Computed values

Sm2TcAl3 in P63/mmc by linear response in r2SCAN => λep 0.33
Au₂SiO₃ in P2₁2₁2₁ by HSE06 => theoretical smallest valence-to-conduction band separation at the same k-point 2.98 eV, mass per unit volume 8.08 g/cm^3, E_hull (compound itself excluded from the hull) 237 meV per atom
W₄Ta₅(2 1 1) slab in I4/mmm by r2SCAN+rVV10 => E_surf 3.7 J/m2
Ta₄SrO₆ in P4/mmm by r2SCAN, from the Fermi surface => average unscreened plasma frequency 3.29 eV